Calculations on the elementary step CCHCHCHO* + O* → CCHCCHO* + OH* on Mo(321) with RPBE//rev-vdW-DF2 yield an activation energy relative to the separately adsorbed reactants of 1.70 eV.

Calculations on the elementary step RhF6* + B* → RhF5* + BF* on Rh(111) with r²SCAN+rVV10//rev-vdW-DF2 (remark: the same calculation in rev-vdW-DF2 missed its lab check; the energy of spin polarization is rev-vdW-DF2's; the slab's lower magnetic state isn't used) yield an activation energy relative to the separately adsorbed reactants of 0.47 eV.

With r²SCAN+rVV10//rev-vdW-DF2, we obtain for the reaction Ti(N(CH3)2)2Cl* + AlH3Cl* → TiH(N(CH3)2)2Cl* + AlH2Cl* on Al-terminated Al3Ti(110) (remark: the same calculation in rev-vdW-DF2 missed its lab check) an activation energy relative to the separately adsorbed reactants of 0.46 eV.

Calculations on the reaction TiCl* + H* → Ti* + HCl* on Si-terminated C49-TiSi2(021) (axes a < c < b) with rev-vdW-DF2 (remark: this method missed its lab check) yield an activation energy relative to the separately adsorbed reactants of 2.52 eV.

Calculations on the conversion of Ta(NH2)F2* + H* to Ta(NH2)F* + HF* on the N termination of ε-TaN(10-11) with RPBE//rev-vdW-DF2 (remark: freeing the products takes more than this barrier; a reactant or product has no intact minimum) yield an activation energy relative to the separately adsorbed reactants of 2.50 eV.

Calculations on the reaction CuI* + SiH3* → Cu* + SiH3I* on Cu(111) with optB88-vdW//rev-vdW-DF2 (remark: the same calculation in rev-vdW-DF2 missed its lab check) yield an activation energy relative to the separately adsorbed reactants of 1.08 eV.

With r²SCAN+rVV10//rev-vdW-DF2, we obtain for the reaction Ru(C2H5)* + O* → Ru(C2H4)* + OH* on Ru(0001) (remark: the same calculation in rev-vdW-DF2 missed its lab check) an activation energy relative to the separately adsorbed reactants of 1.15 eV.

With rev-vdW-DF2, we obtain for the reaction Al(CH3CH(CH2)CH3)3* + CuCl* → Al(CH3CH(CH2)CH3)3Cl* + Cu* on Al-terminated θ-CuAl2(001) (remark: this method missed its lab check; only an estimate, as no saddle converged; further bonds break past the saddle) an activation energy relative to the separately adsorbed reactants of 0.94 eV.

With r²SCAN+rVV10//rev-vdW-DF2, we obtain for the elementary step (CH3)3CN* + O* → CH3C(CH2)(CH3)N* + OH* on W(110) (remark: the same calculation in rev-vdW-DF2 missed its lab check) an activation energy relative to the separately adsorbed reactants of 1.66 eV.

Calculations on the reaction SiCl* + H* → HCl* + Si* on Si-terminated hexagonal MoSi2(10-11) with rev-vdW-DF2 (remark: this method missed its lab check) yield an activation energy relative to the separately adsorbed reactants of 1.74 eV.

With optB88-vdW//rev-vdW-DF2, we obtain for the elementary step IrF6* + Si* → IrF5* + SiF* on Ir(211) (remark: the same calculation in rev-vdW-DF2 missed its lab check) an activation energy relative to the separately adsorbed reactants of 0.30 eV.

Calculations on the reaction TiCpCl3* + AlH2* → TiCpCl2* + AlH2Cl* on Al-terminated γ-TiAl(110) with r²SCAN+rVV10//rev-vdW-DF2 (remark: the same calculation in rev-vdW-DF2 missed its lab check; the energy of spin polarization is rev-vdW-DF2's; the slab's lower magnetic state isn't used) yield an activation energy relative to the separately adsorbed reactants of 0.28 eV.

Calculations on the reaction TiCl4* + SiI3* → TiCl3* + SiClI3* on Si-terminated TiSi(210) (axes b < c < a) with optB88-vdW//rev-vdW-DF2 (remark: the same calculation in rev-vdW-DF2 missed its lab check; an adsorbate has partly split; close to its periodic image, so may depend on the cell's size; only an estimate, as no saddle converged) yield an activation energy relative to the separately adsorbed reactants of 1.57 eV.

With RPBE//rev-vdW-DF2, we obtain for the reaction of surface-bound HfCl4 with one hydrogen adatom to yield HfCl3 and HCl, both adsorbed, on the Si-terminated (210) face of HfSi (b axis shortest, a axis longest) (remark: a reactant or product has no intact minimum) an activation energy relative to the separately adsorbed reactants of 1.86 eV.

Calculations on the reaction RhCl(CO)2* + H* → Rh(CO)2* + HCl* on Si-terminated MnP-type RhSi(011) (axes b < a < c) with optB88-vdW//rev-vdW-DF2 (remark: the same calculation in rev-vdW-DF2 missed its lab check) yield an activation energy relative to the separately adsorbed reactants of 1.41 eV.

With rev-vdW-DF2, we obtain for the reaction NH3* + O* → NH2* + OH* on Ni-terminated δ-Ni2Si(100) (axes b < a < c) (remark: this method missed its lab check) an activation energy relative to the separately adsorbed reactants of 0.68 eV.

With r²SCAN+rVV10//rev-vdW-DF2, we obtain for the reaction TiBr4* + H* → TiBr3* + HBr* on N/Ti-terminated TiN(100) (remark: the same calculation in rev-vdW-DF2 missed its lab check; freeing the products takes more than this barrier; only an estimate, as no saddle converged; a reactant or product has no intact minimum) an activation energy relative to the separately adsorbed reactants of 2.09 eV.

Calculations on RhCl(PF3)2* + Al* → AlCl* + Rh(PF3)2* on RhAl(110) (mixed Al/Rh termination) with rev-vdW-DF2 (remark: this method missed its lab check) yield an activation energy relative to the separately adsorbed reactants of 0.16 eV.

Calculations on the reaction of adsorbed ScCp2Cl with adsorbed Al(CH3)2 to give adsorbed ScCp2 and adsorbed Al(CH3)2Cl on the Al/Sc-terminated (111) surface of Al3Sc with rev-vdW-DF2 (remark: this method missed its lab check; the saddle is only one stage's, and another may be higher; DFT didn't follow the whole path) yield an activation energy relative to the separately adsorbed reactants of 0.49 eV.

With rev-vdW-DF2, we obtain for *WO2Cl2 + *SiCl3 → *WO2Cl + *SiCl4 on Si-terminated tetragonal-phase WSi2(112) (remark: this method missed its lab check; a lower path, on which other bonds change too, may exist; a much lower path may exist; further bonds break past the saddle) an activation energy relative to the separately adsorbed reactants of 1.50 eV.

With r²SCAN+rVV10//rev-vdW-DF2, we obtain for formation of adsorbed HCl from IrCl* and H*, leaving Ir*, on Al/Ir-terminated IrAl(110) (remark: the same calculation in rev-vdW-DF2 missed its lab check) an activation energy relative to the separately adsorbed reactants of 2.24 eV.